Compound  Symmetry  Functional  Result
titanium iron arsenide TiFeAs  No. 129  DFT-r2SCAN  ρ 6.90 g/cm3; energy above the lowest-energy combination of other phases 26 meV atom⁻¹; cohesive energy Ec 4.75 eV atom⁻¹; electronic DOS g(EF) 0.26 per eV per atom
Ga(OH)F₂  No. 46  r2SCAN+rVV10  formation energy -2.26 eV atom⁻¹
cesium rubidium gadolinium iodide Cs₂RbGdI₆  No. 146  DFT-PBE  formation energy -1.52 eV atom⁻¹
potassium mercury palladium fluoride K₂HgPdF₆  No. 225  DFT-HSE06  computed bandgap energy 2.40 eV